Calculated properties

| Compound | System | Theory | Remark | Quadrupole coupling C_Q of ¹¹⁵In [MHz] | Field-gradient asymmetry η |
|---|---|---|---|---|---|
| amorphous InGaZnO4 of low density (4.75 g/cm³) | In atom (with a share of the trapped electrons; neighbours O at 2.13, 2.15 and 2.16 Å; nearest metal Zn at 2.51 Å; 2.85 Å from the defect) at interstitial H (charge -1; as a hydroxyl; nearest metals Ga at 2.4 Å, In at 2.5 Å, Zn at 2.7 Å, In at 2.9 Å and In at 3.0 Å) | r²SCAN | such values missed their lab check, which had only other elements; a learned potential made the glass; metals trap two of the electrons, and in HSE06 such forms are almost never as stable as charge +1; the sign means little, as η is near 1 | 348 | 0.88 |